Calculated properties

r²SCAN+rVV10 predicts that RaRb6I8 (Fm-3m) has an average Bader volume of Rb of 30.9 Å3, an average Bader volume of Ra of 34.2 Å3 and an average Bader volume of I of 63.2 Å3.